Calculated properties

Crystal  Space group  Method  Formation energy [eV per atom]
yttrium palladium nitride Y₂PdN₂  I4/mmm  PBEsol  -1.49